Simulation summary

Calculations on amorphous La$_{0.73}$Hf$_{0.27}$O$_{1.635}$ with r2SCAN+rVV10 (remark: a learned potential made the glass) yield a harmonic heat capacity at 500 K of 0.348 J/(g K) and a harmonic heat capacity at 600 K of 0.355 J/(g K). With r2SCAN+rVV10, we obtain for amorphous Zr47Ti31Hf11Y11 oxide (remark: a learned potential made the glass) a harmonic heat capacity at 100 K of 0.177 J/(g K), a harmonic heat capacity at 150 K of 0.280 J/(g K), a harmonic heat capacity at 200 K of 0.362 J/(g K), a harmonic heat capacity at 250 K of 0.422 J/(g K), a harmonic heat capacity at 300 K of 0.465 J/(g K) and a harmonic heat capacity at 400 K of 0.521 J/(g K).